Within HSE06, Mg3Cd4S6Se [Cm] is found to have a computed widest band gap in the vicinity of the Fermi level of 2.566 eV and a computed gap between the highest occupied and lowest unoccupied levels of 2.566 eV.

Within TASK, AgHg2BSe4 [I-4] is found to have an electron effective mass m* of 0.06 mₑ.